First-principles data

[BLYP] zinc-blende GaN in F-43m: calculated smallest direct gap = 1.635 eV; vs observed: band gap = 3.3 eV (zincblende, 0 K, direct)